First-principles data

When Au₂Ir₃ (space group R3̄m) is calculated with PET-OMat-S (machine-learned potential), the volume is 16 Å³ per atom.